First-principles data

wurtzite GaN, complex of lithium substituting for gallium and germanium substituting for gallium, charge -1, Cs symmetry, local vibrational mode: the highest of 8, mostly of atoms other than the defect's Li | r2SCAN (remark: may lie within the host's longitudinal optical band) | harm. freq.: 775 cm-1 | harmonic vibrational frequency with one ¹⁴N atom 2.08 Å from the defect's Li replaced by ¹⁵N: 760 cm-1
molybdenite (MoS2) in P63/mmc, No. 194, hydrogen at an interstitial site, 2H phase, experimental lattice parameters, -1 charge state, Cs symmetry | RPBE | d(H–S) at the defect: 1.459 Å
O vacancy near the amorphous Al2O3/amorphous InGaZnO4 interface, 0.4 Å into the amorphous Al2O3 from interface 2, total charge +1, reaction: H in the O vacancy → the vacancy + H on a nearby anion | HISS + transition-state theory with a kT/h prefactor (remark: one path at one site in one model; the products have a lower arrangement; not checked against measurements) | base-10 logarithm of the reverse rate constant (s⁻¹) including zero-point energy at 125 °C: 7.6 | base-10 logarithm of the reverse rate constant (s⁻¹) including zero-point energy at 400 °C: 10.0
H2 adsorbed on Al-terminated θ-CuAl2(001) precovered with 8.2 CH3 per nm², 1.46 nm² cell | rev-vdW-DF2 | H–H bond length in the adsorbate: 0.75 Å
clean TiN(100) surface, reaction MoCl5 → MoCl5* (between the inhibitors) at a full inhibitor layer of 1-hexyne (bound by BuCCH → C6H9* + ½ H2; 5.6 per nm²), 1.78 nm² periodic slab model | optB88-vdW//r2SCAN+rVV10 (remark: not checked against measurements; the adsorbed precursor is ionized, so this holds only at about one per cell; the inhibitors move aside, over an unknown barrier; the top may be a constrained point on the way into the layer) | transition-state energy relative to the adsorbed state: 1.11 eV
reaction Ru(dmpd)* → Ru* + dmpd* on Ru(10-11), dmpd: 2,4-dimethylpentadienyl | RPBE//rev-vdW-DF2 (remark: no saddle, as the path falls straight to the products) | barrier along the proposed path, relative to the adsorbed reactant: 0.58 eV
ordered Hf0.5Zr0.5O2 in Pc, No. 7, copper substituting for hafnium, polar orthorhombic phase, Hf and Zr in alternate (001) planes, charge -3, atom: O with 2 Zr at 2.05 to 2.17 Å and 1 Hf at 2.07 Å, 3.1 Å from the defect | PBEsol ΔSCF on r2SCAN geometries (remark: such values missed their lab check) | O 1s core-level shift relative to the same site in the perfect crystal: -1.11 eV | O 1s XPS chemical shift vs. the mean of all oxygen sites in the defect-free crystal: -0.88 eV
gas-phase ion-pair formation e⁻ + SiH3(dmp) → SiH3⁻ + dmp⁺ (rearranged) + e⁻, dmp: 3-dimethylaminopropyl | PBE0-D3(BJ)//ωB97X-D3(BJ) (remark: not checked against measurements) | thermochemical threshold Eth(0 K): 7.24 eV
gas-phase reaction e + GeClI2 → GeI2 + Cl⁺ + 2e | PBE0-D3(BJ)//ωB97X-D3(BJ) (remark: not checked against measurements) | thermochemical threshold Eth(0 K): 15.27 eV
hexagonal ZnO (P63mc) with Ge substituting for 6.25% of the Zn atoms (2.6×10²¹ cm⁻³), without spin-orbit coupling, periodic arrangement of neutral dopant atoms, undoped bulk r2SCAN cell dimensions | TASK on r2SCAN geometries (remark: not checked against measurements) | calculated mean in-gap impurity-band position ⟨EIB⟩ − E_VBM: 0.89 eV | calculated E_min − E_VBM for the impurity band in the gap: 0.40 eV | calculated in-gap impurity band maximum above the valence band edge: 1.06 eV | filling factor of the impurity band within the energy gap: 100 % | Ge character of the in-gap impurity band: 24 % | degree of localisation of the in-gap impurity band on the atoms neighbouring Ge: 53 %
scission of surface-bound CCHC(O)CHCC into surface-bound CCHC(O)CHC and a carbon adatom on Rh(211) | RPBE//rev-vdW-DF2 (remark: not checked against measurements) | reaction energy at infinite separation of the adsorbed species: -0.41 eV
a-SiCN:H with 21 at.% H (modeled as Si46N32C26H28), one H2O molecule, TS at one cell's bottleneck, 9 Si/4 C/5 N ring, center 1.68 Å from nearest undisplaced glass atom, min. contact H–N 1.52 Å | r2SCAN+rVV10 (remark: the glass is a bond-switching model; for the intact gas, which may also react with the glass) | ω_harm of the guest (highest mode, fixed host): 3770 cm-1 | ω_harm of the guest (2nd highest mode, fixed host): 2880 cm-1 | 3rd largest harmonic wavenumber of the guest species with the host immobilized: 1540 cm-1 | 4th highest harmonic frequency from the guest-only partial Hessian: 990 cm-1 | 5th highest harmonic frequency from the guest-only partial Hessian: 710 cm-1 | 6th highest harmonic frequency from the guest-only partial Hessian: 410 cm-1